HSEsol run on Ca2MoO5 [No. 5], (100) surface plane, 8.6 Å slab finished: IP = 6.22 eV